Calculated properties

## gaseous GaMe2(Me-amd), name: (N,N'-dimethylacetamidinato)dimethylgallium
binary-encounter-Bethe (BEB) theory on G0W0 levels//ωB97X-D3(BJ) results
remark: not checked against measurements
electron-impact ionization rate constant (Maxwellian EEDF, Te = 2 eV): 8.4e-16 m³/s
electron-impact ionization rate constant (Maxwellian EEDF, Te = 3 eV): 5.9e-15 m³/s
electron-impact ionization rate constant (Maxwellian EEDF, Te = 5 eV): 3.6e-14 m³/s
electron-impact ionization rate constant (Maxwellian EEDF, Te = 10 eV): 1.8e-13 m³/s